DFT results

[r²SCAN] BaZn2F6 (No. 193): high-frequency dielectric constant ε∞ (r2SCAN) = 2.22
[r²SCAN] Ba12Cl5F19 (No. 189): high-frequency dielectric constant ε∞ (r2SCAN) = 2.61
[r²SCAN] Ge2SiO6 (No. 5): high-frequency dielectric constant ε∞ (r2SCAN) = 2.73
[r²SCAN] LiBe(CO3)F (No. 146): high-frequency dielectric constant ε∞ (r2SCAN) = 2.01
[r²SCAN] NaAl3P2Se2 (No. 115): high-frequency dielectric constant ε∞ (r2SCAN) = 5.38
[r²SCAN] TlCu3S2 (No. 164): high-frequency dielectric constant ε∞ (r2SCAN) = 6.67
[r²SCAN] thorium brannerite (ThTi2O6): high-frequency dielectric constant ε∞ (r2SCAN) = 5.03
[r²SCAN] ordered TlI0.5Br0.5 (No. 166): high-frequency dielectric constant ε∞ (r2SCAN) = 5.20
[r²SCAN] rutile SnO2: high-frequency dielectric constant ε∞ (r2SCAN) = 4.09 [lab value: electronic permittivity 4.1 (approximate value)]
[r²SCAN] Ca2CN (No. 12): high-frequency dielectric constant ε∞ (r2SCAN) = 4.71
[r²SCAN] ordered K0.5Li1.5Te (No. 129): high-frequency dielectric constant ε∞ (r2SCAN) = 4.31
[r²SCAN] AgGaSi2P4 (I-4): high-frequency dielectric constant ε∞ (r2SCAN) = 11.22
[r²SCAN] Rb3Cu3As2 (No. 166): high-frequency dielectric constant ε∞ (r2SCAN) = 6.23
[r²SCAN] Bi3O4I (No. 123): high-frequency dielectric constant ε∞ (r2SCAN) = 6.65
[r²SCAN] InAlP2 (P1): high-frequency dielectric constant ε∞ (r2SCAN) = 8.29
[r²SCAN] Tl2SiCl6 (No. 225): high-frequency dielectric constant ε∞ (r2SCAN) = 3.77